Compound; Symmetry; Case; Functional; Remark; Isotropic hyperfine constant a(²⁹Si) [MHz]; Anisotropic part b of the silicon-29 hyperfine interaction (where A∥ = a + 2b) [MHz]
4H-silicon carbide; #186; complex formed by a Mg substitutional on Si and an O substitutional on C (MgSi–OC), 4H polytype, charge -1, spin 1/2, on the hexagonal site of C and the quasi-cubic site of Si, about Cs symmetry, nucleus: Si with 4 C at 1.89 to 1.90 Å, 2.7 Å from the atom with the most spin; HSE06; the isotropic part lacks core polarization; -37.6; -1.62